Calculated properties

Compound  System  Functional  Remark  Arrhenius activation energy of molecular desorption (250 °C) [eV]  Log10 of the rate constant of molecular desorption in s⁻¹ (150 °C)  Log10 of the rate constant of molecular desorption in s⁻¹ (250 °C)  Log10 of the rate constant of molecular desorption in s⁻¹ (350 °C)
amorphous SiO2 with 4.1 OH/nm²  tetrakis(dimethylamido)titanium adsorbed on a full inhibitor layer of bis(dimethylamino)dimethylsilane (bound by SiMe2(NMe2)2 + H* → SiC4H12N* + C2H7N; 2.1 per nm²), less one molecule per cell,, in-plane cell area 1.45 nm²  transition-state theory on optB88-vdW//r2SCAN+rVV10  not checked against measurements; one patch of a glass that a learned potential made; the reference layer relaxed to a lower form; the slab has a lower form; with estimated vibrations  0.91  7.9  10.0  11.4